We ran PBE+D3 on the (111) surface of Li2O in Fm-3m (10.7 Å film) and found that its computed smallest direct gap is 3.310 eV.

We ran DFT-PBE on the (11-20) surface of alpha-GeTe in R3m (12.5 Å film) and found that its computed smallest direct gap is 0.646 eV.

We ran optB88-vdW on AlBN2 in Cm and found that its computed smallest direct gap is 3.586 eV.

We ran DFT-HSE06 on a 2D sheet of γ-InSe in R3m (2-layer-thick film) and found that its computed smallest direct gap is 1.815 eV. Measurements on bulk InSe (rhombohedral, R3m) find a smallest direct gap of 1.35 eV.

We ran GLLB-SC on ZrSiC$_2$ in R3m and found that its computed smallest direct gap is 2.090 eV.

We ran HSE06@PBE on the (11-20) surface of Na2PtC2 in P-3m1 (9.1 Å film) and found that its computed smallest direct gap is 0.862 eV.

When a 2D sheet of LiGaCl$_4$ in C2/m (1 monolayer) is calculated with HSE06@PBE, the computed smallest direct gap is 4.719 eV.

When CsICl2 in R-3m is calculated with DFT (LDA), the computed smallest direct gap is 2.391 eV.